DFT results

[PBE] monoclinic Sc5InYN7 [Cm], (001)-plane biaxial strain: +1%: strain energy = 2.802 meV/atom, average of the two in-plane principal stresses (tension taken as positive) = 3.573 GPa